Calculated properties

HF adsorbed on bare tetragonal SrTiO3(001) with SrO termination, coverage 0.83 per nm², reacted: split into F (on Sr) and H (on O), 1 F-H bond opened | r2SCAN+rVV10 (remark: the real surface's reconstruction is left out) | Bader net charge of the original adsorbate -0.24 e | vacuum level shift upon adsorption 0.56 eV
XeF2 adsorbed on bare Ru(0001), coverage 0.99 per nm², reacted: split into Xe (on Ru) and 2 × F (on Ru), 2 Xe-F bonds opened | r2SCAN+rVV10 | Bader net charge of the original adsorbate -1.27 e | ΔΦ -0.34 eV
ClF3 adsorbed on bare RuAl(110), coverage 1.00 per nm², reacted: split into Cl (on Al and Ru), F (on Al and Ru) and 2 × F (on Al), 3 Cl-F bonds opened | r2SCAN+rVV10 | Bader net charge of the original adsorbate -3.22 e | ΔΦ 0.47 eV
H2Se/Si(100)-p(2×2), clean surface with buckled dimers, coverage 0.85 per nm², reacted: split into SeH (on Si) and H (on Si), 1 Se-H bond opened | r2SCAN+rVV10 | Bader net charge of the original adsorbate -1.24 e | vacuum level shift upon adsorption 0.04 eV